First-principles data

Crystal; Space group; Case; Functional; Lowest optical phonon at the zone centre (negative if imaginary) [cm⁻¹]
C2Sb2O6S2; C2/c; at 6 GPa; HSE06+D3(BJ); -62.28
RbClF; I4/mmm, no. 139; -; SevenNet-l3i5 (machine-learned potential); 46.37
Ag2CdSnTe4; I-42m, no. 121; -; PET-OMat-S (machine-learned potential); 27.95
TiNi3; R-3m, no. 166; -; MEAM (force field); 132.8